Simulation summary

monoclinic Cu2SiS3 (Cc), Cu 2p3/2 core level by DFT-HSE06 → binding energy from the valence band top 929.68 eV